First-principles data

| Formula | System | Functional | Remark | Isotropic ¹¹B hyperfine coupling a [MHz] | Axial ¹¹B hyperfine coupling b (A∥ = a + 2b) [MHz] | Quadrupole coupling eQVzz/h of ¹¹B [MHz] | Net spin on the atom (in its Voronoi cell) [electrons] |
|---|---|---|---|---|---|---|---|
| zinc blende boron nitride | defect pair of the H interstitial and a C-for-N substitution, charge -1, spin 1/2, about Cs symmetry, nucleus: B with 1 C at 1.56 Å and 3 N at 1.58 to 1.59 Å, 2.16 Å from the atom with the most spin | PBEsol on HSE06 geometries | this charge is never the stable one | 21.9 | 1.40 | -1.37 | 0.033 |